Calculated properties

We ran DFT (r2SCAN) on In2Al3GaP3As3 (P1, #1) and found that its ΔH_mix relative to In2Ga4P3As3 (P1) and In2Al4P3As3 (P1) is 3.751 meV per atom.